We ran r²SCAN on Ir2NiCuAl6 (space group Amm2) (at 2.5 GPa) and found that its largest Ni–ligand distance in the first coordination shell is 3.101 Å and its relative volume change is -1.401 %.

When MoIrNi (space group P2_1/m) (-1.5% biaxial strain in the (001) plane) is calculated with r²SCAN, the largest Ni–ligand distance in the first coordination shell is 2.828 Å and the strain perpendicular to the (001) plane is 1.581 %.

When NiAg8In5 (space group Amm2) (-0.5% biaxial strain in the (001) plane) is calculated with r²SCAN, the largest Ni–ligand distance in the first coordination shell is 3.094 Å and the strain perpendicular to the (001) plane is 0.572 %.

We ran r²SCAN on Hf2Co3Ni4 (space group C2/m) (-1.6% biaxial strain in the (010) plane) and found that its largest Ni–ligand distance in the first coordination shell is 2.780 Å and its strain perpendicular to the (010) plane is 1.432 %.

We ran r²SCAN on NiAgCuAl (space group Pmmm) (+1% biaxial strain in the (001) plane) and found that its largest Ni–ligand distance in the first coordination shell is 2.733 Å and its strain perpendicular to the (001) plane is -1.129 %.

We ran PBEsol on Mn4FeNi3 (space group Pmmm) and found that its largest Ni–ligand distance in the first coordination shell is 2.909 Å.

When Pt2Mo-type VNi2 (space group Immm) (+1.2% biaxial strain in the (001) plane) is calculated with r²SCAN, the largest Ni–ligand distance in the first coordination shell is 2.533 Å and the strain perpendicular to the (001) plane is -0.828 %.

When Sc2Ni2Ge3 (space group Cmcm) is calculated with r²SCAN, the largest Ni–ligand distance in the first coordination shell is 2.883 Å.

When Fe5CoNi (space group Cm) (-1.5% biaxial strain in the (100) plane) is calculated with r²SCAN, the largest Ni–ligand distance in the first coordination shell is 2.931 Å and the strain perpendicular to the (100) plane is 1.548 %.

We ran PBEsol on Ni5Cu2Au2 (space group Immm) (+1% biaxial strain in the (001) plane) and found that its largest Ni–ligand distance in the first coordination shell is 2.671 Å and its strain perpendicular to the (001) plane is -0.879 %.

We ran r²SCAN on Zr2NiGeSi (space group C2/m) (+2.4% biaxial strain in the (001) plane) and found that its largest Ni–ligand distance in the first coordination shell is 2.465 Å and its strain perpendicular to the (001) plane is -1.979 %.

We ran r²SCAN on Hf2NiSi2 (space group C2/m) (+1.2% biaxial strain in the (001) plane) and found that its largest Ni–ligand distance in the first coordination shell is 2.381 Å and its strain perpendicular to the (001) plane is -1.151 %.

We ran r²SCAN on NiAgCu6 (space group Pmm2) (-1% biaxial strain in the (010) plane) and found that its largest Ni–ligand distance in the first coordination shell is 2.587 Å and its strain perpendicular to the (010) plane is 0.729 %.

We ran PBEsol on Gd2NiZn3 (space group Pmm2) (+0.75% uniaxial strain along [010]) and found that its largest Ni–ligand distance in the first coordination shell is 2.508 Å and its average transverse strain is -0.297 %.

We ran r²SCAN on La2NiCu (space group Amm2) and found that its largest Ni–ligand distance in the first coordination shell is 3.411 Å.

When BaNiO2 (space group Cmcm) (+1.6% biaxial strain in the (100) plane) is calculated with HSE06, the largest Ni–ligand distance in the first coordination shell is 1.881 Å and the strain perpendicular to the (100) plane is -0.758 %.

When FeCoPd4Ni10 (space group C2/m) (+1% uniaxial strain along [010]) is calculated with PBEsol, the largest Ni–ligand distance in the first coordination shell is 2.630 Å and the average transverse strain is -0.332 %.

We ran r²SCAN on W2Ru5Ni (space group Amm2) (-1% biaxial strain in the (001) plane) and found that its largest Ni–ligand distance in the first coordination shell is 2.726 Å and its strain perpendicular to the (001) plane is 0.799 %.

We ran r²SCAN on Ni3B2 (space group Immm) (+1% uniaxial strain along [001]) and found that its largest Ni–ligand distance in the first coordination shell is 2.767 Å and its average transverse strain is -0.282 %.

When Nb8Mo6FeNi (space group Fmmm) (at 9 GPa) is calculated with r²SCAN, the largest Ni–ligand distance in the first coordination shell is 3.169 Å and the relative volume change is -3.726 %.

When Ni3Cu2Zn3 (space group Immm) (+1.5% biaxial strain in the (001) plane) is calculated with r²SCAN, the largest Ni–ligand distance in the first coordination shell is 2.945 Å and the strain perpendicular to the (001) plane is -0.972 %.

When MoCo2NiSi5 (space group Cm) (+1% uniaxial strain along [001]) is calculated with r²SCAN, the largest Ni–ligand distance in the first coordination shell is 2.411 Å and the average transverse strain is -0.296 %.

When Co7Ni5 (space group Pmm2) is calculated with PBEsol, the largest Ni–ligand distance in the first coordination shell is 2.471 Å.

When HfCoNiSi2 (space group Cccm) (-1.2% biaxial strain in the (001) plane) is calculated with r²SCAN, the largest Ni–ligand distance in the first coordination shell is 2.232 Å and the strain perpendicular to the (001) plane is 0.877 %.

We ran r²SCAN on La2LuNiAl3Ge2 (space group Amm2) (+1% uniaxial strain along [010]) and found that its largest Ni–ligand distance in the first coordination shell is 3.001 Å and its average transverse strain is -0.319 %.

We ran r²SCAN on Fe6CoPt2Ni (space group P4mm) (remark: doubtful) and found that its largest Ni–ligand distance in the first coordination shell is 2.967 Å.

We ran r²SCAN on NiWSe4 (space group P2/c) (+1.5% uniaxial strain along [100]) and found that its largest Ni–ligand distance in the first coordination shell is 2.447 Å and its average transverse strain is -0.579 %.

We ran PBEsol on Co2Ni2Cu3 (space group Imm2) (at 8 GPa) and found that its largest Ni–ligand distance in the first coordination shell is 2.473 Å and its relative volume change is -3.535 %.

We ran r2SCAN+rVV10 on NiPS3 (space group C2/m) (+3% uniaxial strain along [100]) and found that its largest Ni–ligand distance in the first coordination shell is 2.487 Å and its average transverse strain is -0.538 %.

When Mn2FeCo4Ni5 (space group Pmm2) (+1.5% biaxial strain in the (001) plane) is calculated with PBEsol, the largest Ni–ligand distance in the first coordination shell is 2.512 Å and the strain perpendicular to the (001) plane is -1.685 %.

When Sc2MnNi3 (space group Cmmm) (+0.8% uniaxial strain along [001]) is calculated with PBEsol, the largest Ni–ligand distance in the first coordination shell is 3.213 Å and the average transverse strain is -0.357 %.

When Pt7Ni5 (space group Pmm2) (+1% biaxial strain in the (010) plane) is calculated with PBEsol, the largest Ni–ligand distance in the first coordination shell is 2.740 Å and the strain perpendicular to the (010) plane is -0.881 %.